When α-In2Se3-type monolayer In2S2Se (S-In-Se-In-S, bottom to top) (uniform polarization reversal at fixed lattice, at the transition state) is calculated with r2SCAN+rVV10 (remark: not checked against measurements), the shortest In-S distance (In with 4 neighbors) is 2.50 Å, the longest In-S distance (In with 4 neighbors) is 2.54 Å, the In-Se distance (In with 4 neighbors) is 2.51 Å, the shortest In-S distance (In with 6 neighbors) is 2.53 Å, the longest In-S distance (In with 6 neighbors) is 2.56 Å and the shortest In-Se distance (In with 6 neighbors) is 2.81 Å.